Calculated properties

| Formula | Symmetry | Method | Result |
|---|---|---|---|
| KCuNi2S4 | I-4m2 | r2SCAN meta-GGA | formation energy -0.53 eV/atom |
| Ca2Mo3O8 | R3m | an optimally tuned hybrid (PBE-based) | tuned share of exact exchange at short range 16.5 %; spread of the Wannier function that it's tuned on 5.27 Å² |
| Co3NiH2 | P4/mmm | r²SCAN+rVV10 | largest atomic moment 1.88 μB; magnetisation 1.37 T; size of the spin polarisation at Fermi level 65 %; lead of parallel spins over the best other order 130 meV per magnetic atom |
| L10 PdZn | P4/mmm | r2SCAN meta-GGA | bulk modulus 162 GPa |